Relaxed structures from a DFT study of Sc on Si's site in Si2N2O (Cmc21)

They can include metastable forms and reference structures, such as a clean host or a free molecule. Learned potentials proposed many of the starting structures, and made any amorphous part.

A periodic cell (N64O32ScSi63, charge -1), relaxed in DD-r2SCAN (31.1% exact exchange):
160
Lattice="-4.4162 -8.2106 -9.6588 4.4162 8.2106 -9.6588 13.2486 2.7369 0" pbc="T T T"
N 6.369 2.049 -17.666
N 1.884 -0.67 -17.588
N 11.3 2.072 -17.642
O 8.836 1.119 -17.142
O 13.229 3.912 -17.122
Si 1.541 0.839 -16.877
Si 7.272 0.815 -16.899
Si 10.4 0.823 -16.897
Si 11.67 3.572 -16.889
N 6.361 3.384 -15.261
N 2.464 -2.059 -15.222
N 1.916 0.7 -15.215
N 6.907 0.664 -15.235
N 10.762 0.677 -15.233
N 2.543 3.427 -15.24
N 11.299 3.417 -15.23
O 8.838 4.384 -14.783
O 8.839 -1.156 -14.724
O -0.011 -1.129 -14.72
O 4.421 1.567 -14.739
Si 1.553 -0.815 -14.484
Si 7.273 -0.839 -14.486
Si 10.403 -0.83 -14.486
Si 2.87 1.918 -14.485
Si 5.982 1.897 -14.482
Si 11.673 1.92 -14.484
Si 7.257 4.634 -14.483
Si 10.392 4.672 -14.481
N 6.941 4.659 -12.855
N 2.485 -3.426 -12.816
N 6.272 -3.428 -12.827
N 1.928 -0.679 -12.822
N 6.907 -0.712 -12.82
N 10.779 -0.671 -12.823
N 6.305 1.993 -12.807
N 2.486 2.067 -12.825
N 11.303 2.059 -12.82
N 10.808 4.804 -12.829
N 15.196 7.549 -12.838
O 9.183 6.929 -12.527
O 0.012 -4.365 -12.322
O 4.4 -1.574 -12.293
O 8.822 1.119 -12.311
O 4.431 3.862 -12.299
O 13.255 3.867 -12.309
Si -1.557 -4.652 -12.077
Si 1.575 -4.675 -12.072
Si 2.841 -1.917 -12.071
Si 5.959 -1.921 -12.069
Si 1.57 0.827 -12.076
Si 7.258 0.795 -12.067
Si 10.388 0.821 -12.071
Si 6.007 3.532 -12.069
Si 2.87 3.569 -12.078
Si 11.691 3.557 -12.074
Si 10.587 6.359 -12.118
Sc 7.408 6.464 -12.07
N -1.921 -4.803 -10.409
N 1.932 -4.803 -10.406
N 6.826 -4.807 -10.408
N 2.456 -2.063 -10.413
N 6.345 -2.07 -10.407
N 1.935 0.679 -10.413
N 6.9 0.655 -10.399
N 10.762 0.672 -10.408
N 2.494 3.415 -10.418
N 6.36 3.388 -10.386
N 11.31 3.413 -10.415
N 10.828 6.149 -10.427
N 11.364 8.888 -10.416
N 15.225 8.881 -10.417
N 6.881 6.136 -10.175
O 0.014 -6.633 -9.891
O 4.39 -3.855 -9.889
O 8.838 -1.158 -9.881
O -0.01 -1.132 -9.896
O 4.418 1.574 -9.893
O 8.833 4.341 -9.902
O 4.396 7.141 -9.873
O 13.279 7.079 -9.869
Si -1.556 -6.319 -9.666
Si 1.58 -6.316 -9.669
Si 2.829 -3.554 -9.651
Si 1.555 -0.82 -9.66
Si 7.272 -0.842 -9.65
Si 10.403 -0.834 -9.656
Si 2.86 1.915 -9.669
Si 11.674 1.917 -9.66
Si 10.393 4.663 -9.68
Si 11.713 7.386 -9.652
Si 14.843 7.392 -9.659
Si 5.951 -3.557 -9.644
Si 5.981 1.897 -9.648
Si 7.261 4.631 -9.598
Si 5.966 7.386 -9.604
Si 16.086 10.142 -9.647
N -1.94 -6.158 -7.998
N 2.474 -3.406 -7.987
N 6.326 -3.412 -7.983
N 1.936 -0.672 -8.004
N 6.897 -0.692 -7.989
N 10.784 -0.677 -7.994
N 6.335 2.029 -7.975
N 2.474 2.076 -8.016
N 11.297 2.068 -8
N 10.752 4.808 -8.008
N 11.308 7.531 -7.996
N 15.212 7.545 -7.995
N 6.946 4.733 -7.909
O 0.014 -4.357 -7.522
O 8.829 1.124 -7.502
O 4.428 3.862 -7.481
O 13.235 3.885 -7.52
O 8.813 6.633 -7.47
O 4.41 -1.589 -7.442
Si -1.544 -4.658 -7.255
Si 1.574 -4.666 -7.252
Si 1.555 0.839 -7.276
Si 11.673 3.575 -7.259
Si 2.841 -1.906 -7.218
Si 5.975 -1.91 -7.218
Si 7.27 0.807 -7.238
Si 10.392 0.824 -7.249
Si 5.982 3.527 -7.209
Si 2.864 3.561 -7.245
Si 7.25 6.287 -7.235
Si 10.375 6.303 -7.249
N 2.448 -2.049 -5.559
N 6.398 -2.048 -5.567
N 1.931 0.704 -5.632
N 6.926 0.668 -5.567
N 10.748 0.702 -5.58
N 2.498 3.419 -5.582
N 11.293 3.44 -5.594
N 10.752 6.154 -5.584
N 6.323 3.391 -5.542
O -0.043 -1.122 -5.285
O 8.904 -1.166 -5.205
O 8.805 4.333 -5.1
O 4.414 1.572 -5.037
Si 1.484 -0.781 -4.878
Si 10.436 -0.815 -4.851
Si 11.691 1.94 -4.865
Si 7.371 -0.829 -4.844
Si 2.845 1.904 -4.829
Si 5.98 1.879 -4.803
Si 7.246 4.644 -4.828
Si 10.36 4.656 -4.839
N 1.632 -0.537 -3.25
N 2.451 2.082 -3.174
N 11.416 2.078 -3.177
N 7.243 -0.697 -3.149
N 6.383 2.026 -3.149
O 8.925 1.293 -2.62
O 13.171 4.126 -2.507
Si 7.388 0.841 -2.411
Si 1.458 0.891 -2.42
Si 10.465 0.856 -2.423
Si 11.658 3.601 -2.398
N 1.952 0.656 -0.769

A periodic cell (N64O32ScSi63, net moment 1 μB), relaxed in r2SCAN:
160
Lattice="-4.4423 -8.2515 -9.7119 4.4423 8.2515 -9.7119 13.327 2.7505 0" pbc="T T T"
N 6.394 2.058 -17.757
N 1.879 -0.679 -17.674
N 11.376 2.079 -17.736
O 8.889 1.148 -17.246
O 13.306 3.951 -17.215
Si 1.546 0.844 -16.962
Si 7.319 0.823 -16.996
Si 10.46 0.83 -16.987
Si 11.738 3.59 -16.982
N 2.487 -2.07 -15.298
N 1.931 0.703 -15.292
N 6.961 0.678 -15.316
N 10.817 0.679 -15.312
N 2.563 3.445 -15.319
N 6.385 3.415 -15.345
N 11.358 3.43 -15.314
O 8.888 -1.178 -14.808
O -0.009 -1.142 -14.818
O 4.455 1.567 -14.795
O 8.881 4.369 -14.771
Si 1.563 -0.823 -14.559
Si 7.316 -0.842 -14.566
Si 10.461 -0.837 -14.564
Si 2.887 1.928 -14.559
Si 6.023 1.91 -14.569
Si 11.746 1.923 -14.564
Si 7.293 4.67 -14.595
Si 10.466 4.69 -14.546
N 2.508 -3.449 -12.88
N 6.305 -3.438 -12.896
N 1.934 -0.687 -12.887
N 6.944 -0.699 -12.889
N 10.834 -0.687 -12.89
N 6.385 2.042 -12.88
N 2.508 2.077 -12.889
N 11.39 2.058 -12.886
N 6.914 4.735 -12.925
N 10.9 4.816 -12.894
N 15.268 7.588 -12.907
O 9.25 6.895 -12.661
O 0.009 -4.378 -12.399
O 4.424 -1.56 -12.37
O 8.888 1.145 -12.385
O 4.443 3.905 -12.379
O 13.346 3.899 -12.376
Si 10.675 6.373 -12.185
Si -1.565 -4.681 -12.14
Si 1.58 -4.699 -12.136
Si 2.86 -1.929 -12.136
Si 5.988 -1.922 -12.133
Si 1.586 0.826 -12.137
Si 7.324 0.802 -12.125
Si 10.462 0.819 -12.134
Si 5.997 3.543 -12.105
Si 2.861 3.591 -12.143
Si 11.78 3.56 -12.132
Sc 7.49 6.577 -12.077
N -1.932 -4.837 -10.463
N 1.93 -4.827 -10.458
N 6.873 -4.826 -10.461
N 2.481 -2.072 -10.465
N 6.373 -2.073 -10.461
N 1.95 0.682 -10.465
N 6.95 0.666 -10.453
N 10.826 0.67 -10.46
N 2.511 3.437 -10.472
N 11.385 3.427 -10.465
N 10.877 6.183 -10.481
N 11.437 8.934 -10.468
N 15.298 8.928 -10.471
N 6.395 3.413 -10.437
N 6.924 6.165 -10.216
O 0.013 -6.695 -9.957
O 4.415 -3.894 -9.953
O -0.007 -1.155 -9.961
O 8.889 -1.177 -9.953
O 4.448 1.584 -9.969
O 8.884 4.35 -9.984
O 13.353 7.09 -9.932
O 4.416 7.154 -9.946
Si -1.562 -6.359 -9.716
Si 1.585 -6.35 -9.72
Si 2.848 -3.576 -9.707
Si 5.981 -3.575 -9.696
Si 1.563 -0.827 -9.715
Si 7.318 -0.849 -9.7
Si 10.461 -0.845 -9.708
Si 2.879 1.926 -9.721
Si 6.016 1.901 -9.689
Si 11.748 1.919 -9.707
Si 10.456 4.682 -9.732
Si 11.783 7.422 -9.701
Si 14.921 7.429 -9.708
Si 16.175 10.19 -9.699
Si 7.316 4.656 -9.633
Si 5.985 7.416 -9.641
N 2.502 2.085 -8.056
N -1.946 -6.196 -8.039
N 2.496 -3.424 -8.029
N 6.354 -3.43 -8.023
N 1.937 -0.674 -8.045
N 6.946 -0.696 -8.029
N 10.832 -0.686 -8.034
N 6.363 2.038 -8.012
N 11.374 2.074 -8.038
N 10.801 4.83 -8.049
N 11.38 7.568 -8.035
N 15.29 7.58 -8.035
N 7 4.751 -7.941
O 0.006 -4.358 -7.571
O 8.879 1.152 -7.553
O 13.311 3.925 -7.572
O 4.437 -1.58 -7.489
O 4.455 3.905 -7.533
O 8.861 6.688 -7.523
Si -1.56 -4.682 -7.295
Si 1.571 -4.683 -7.305
Si 2.861 -1.908 -7.273
Si 6.011 -1.918 -7.257
Si 7.316 0.813 -7.273
Si 10.448 0.83 -7.289
Si 1.558 0.852 -7.321
Si 2.884 3.585 -7.284
Si 11.741 3.595 -7.298
Si 7.294 6.32 -7.265
Si 10.43 6.337 -7.288
Si 6.013 3.547 -7.24
N 1.93 0.711 -5.663
N 2.469 -2.053 -5.595
N 6.419 -2.062 -5.591
N 6.969 0.672 -5.594
N 10.8 0.707 -5.609
N 2.518 3.436 -5.611
N 6.35 3.408 -5.564
N 11.371 3.462 -5.62
N 10.804 6.193 -5.611
O -0.047 -1.156 -5.297
O 8.949 -1.195 -5.24
O 4.436 1.555 -5.071
O 8.858 4.334 -5.135
Si 1.487 -0.783 -4.921
Si 7.41 -0.836 -4.87
Si 10.487 -0.821 -4.88
Si 2.863 1.914 -4.861
Si 11.751 1.948 -4.889
Si 10.418 4.681 -4.865
Si 6.01 1.885 -4.826
Si 7.292 4.662 -4.848
N 1.654 -0.547 -3.273
N 7.286 -0.7 -3.162
N 6.406 2.029 -3.16
N 2.467 2.077 -3.191
N 11.481 2.087 -3.19
O 8.969 1.32 -2.644
O 13.243 4.148 -2.534
Si 7.429 0.85 -2.42
Si 1.453 0.903 -2.427
Si 10.514 0.864 -2.434
Si 11.716 3.619 -2.411
N 1.967 0.641 -0.778

A periodic cell (N64O32ScSi63, charge -1), relaxed in r2SCAN:
160
Lattice="-4.4423 -8.2515 -9.7119 4.4423 8.2515 -9.7119 13.327 2.7505 0" pbc="T T T"
N 6.398 2.057 -17.759
N 1.889 -0.676 -17.682
N 11.376 2.08 -17.736
O 8.888 1.143 -17.245
O 13.309 3.948 -17.226
Si 1.55 0.844 -16.969
Si 7.317 0.821 -16.99
Si 10.46 0.83 -16.989
Si 11.742 3.591 -16.981
N 2.487 -2.067 -15.303
N 1.92 0.706 -15.295
N 6.955 0.669 -15.316
N 10.818 0.682 -15.314
N 2.564 3.446 -15.32
N 6.391 3.403 -15.341
N 11.374 3.436 -15.311
O 8.89 4.39 -14.872
O -0.011 -1.152 -14.809
O 8.891 -1.178 -14.814
O 4.446 1.559 -14.829
Si 1.561 -0.821 -14.562
Si 7.318 -0.844 -14.565
Si 10.462 -0.836 -14.564
Si 2.888 1.926 -14.563
Si 6.015 1.905 -14.56
Si 11.744 1.928 -14.563
Si 7.302 4.657 -14.56
Si 10.452 4.694 -14.56
N 2.508 -3.444 -12.884
N 6.303 -3.447 -12.894
N 1.932 -0.684 -12.889
N 6.956 -0.717 -12.887
N 10.835 -0.676 -12.891
N 6.334 2.001 -12.874
N 2.508 2.076 -12.892
N 11.377 2.068 -12.888
N 6.99 4.682 -12.921
N 10.862 4.827 -12.896
N 15.279 7.585 -12.905
O 9.231 6.979 -12.604
O 0.012 -4.37 -12.398
O 4.427 -1.564 -12.37
O 8.874 1.143 -12.387
O 4.458 3.9 -12.376
O 13.334 3.905 -12.387
Si 10.641 6.393 -12.183
Si -1.565 -4.675 -12.142
Si 1.583 -4.697 -12.137
Si 2.86 -1.925 -12.137
Si 5.993 -1.928 -12.135
Si 1.577 0.833 -12.141
Si 7.302 0.801 -12.132
Si 10.447 0.827 -12.136
Si 2.89 3.589 -12.144
Si 6.04 3.553 -12.135
Si 11.762 3.577 -12.14
Sc 7.452 6.497 -12.136
N -1.926 -4.825 -10.463
N 1.936 -4.825 -10.46
N 6.879 -4.828 -10.461
N 2.48 -2.071 -10.467
N 6.375 -2.077 -10.461
N 1.939 0.685 -10.467
N 6.948 0.661 -10.453
N 10.818 0.678 -10.462
N 2.516 3.435 -10.472
N 11.386 3.433 -10.469
N 10.881 6.182 -10.481
N 11.438 8.934 -10.47
N 15.305 8.928 -10.471
N 6.39 3.408 -10.44
N 6.936 6.17 -10.23
O 0.013 -6.683 -9.955
O 4.417 -3.893 -9.952
O -0.009 -1.156 -9.959
O 4.444 1.565 -9.956
O 8.886 4.341 -9.963
O 8.89 -1.18 -9.945
O 13.357 7.095 -9.932
O 4.424 7.152 -9.937
Si -1.564 -6.352 -9.718
Si 1.587 -6.348 -9.72
Si 2.849 -3.573 -9.702
Si 5.986 -3.577 -9.696
Si 1.563 -0.826 -9.712
Si 7.317 -0.847 -9.703
Si 10.462 -0.839 -9.708
Si 2.879 1.923 -9.721
Si 6.015 1.906 -9.7
Si 11.746 1.925 -9.712
Si 7.308 4.653 -9.651
Si 10.452 4.685 -9.732
Si 6.001 7.42 -9.657
Si 11.783 7.421 -9.704
Si 14.927 7.427 -9.711
Si 16.185 10.189 -9.699
N 2.497 2.084 -8.056
N -1.944 -6.191 -8.038
N 2.496 -3.425 -8.028
N 6.358 -3.43 -8.024
N 1.941 -0.677 -8.045
N 6.945 -0.697 -8.03
N 10.84 -0.682 -8.035
N 6.365 2.038 -8.016
N 11.372 2.077 -8.041
N 6.994 4.755 -7.95
N 10.809 4.831 -8.049
N 11.382 7.566 -8.037
N 15.293 7.58 -8.036
O 0.014 -4.36 -7.571
O 8.881 1.148 -7.551
O 13.315 3.921 -7.569
O 4.437 -1.58 -7.491
O 4.454 3.901 -7.531
O 8.865 6.683 -7.519
Si -1.552 -4.679 -7.294
Si 1.581 -4.687 -7.29
Si 2.86 -1.914 -7.256
Si 6.009 -1.918 -7.257
Si 1.563 0.845 -7.314
Si 7.315 0.813 -7.277
Si 10.452 0.83 -7.287
Si 2.883 3.581 -7.283
Si 11.744 3.595 -7.298
Si 7.295 6.32 -7.274
Si 10.435 6.336 -7.287
Si 6.015 3.547 -7.248
N 1.935 0.709 -5.659
N 2.469 -2.058 -5.586
N 6.429 -2.056 -5.595
N 6.974 0.674 -5.595
N 10.804 0.708 -5.608
N 2.52 3.437 -5.61
N 6.353 3.41 -5.569
N 11.369 3.459 -5.621
N 10.809 6.187 -5.611
O -0.044 -1.147 -5.318
O 8.956 -1.189 -5.238
O 4.44 1.563 -5.074
O 8.858 4.337 -5.136
Si 1.491 -0.788 -4.901
Si 7.415 -0.835 -4.868
Si 10.495 -0.82 -4.876
Si 2.863 1.912 -4.855
Si 11.762 1.947 -4.89
Si 7.292 4.665 -4.853
Si 10.42 4.677 -4.864
Si 6.013 1.887 -4.829
N 1.634 -0.546 -3.263
N 7.288 -0.703 -3.163
N 6.413 2.034 -3.163
N 2.474 2.088 -3.188
N 11.488 2.087 -3.191
O 8.975 1.314 -2.643
O 13.251 4.161 -2.532
Si 7.431 0.846 -2.423
Si 1.466 0.895 -2.433
Si 10.523 0.861 -2.435
Si 11.731 3.62 -2.411
N 1.954 0.661 -0.77
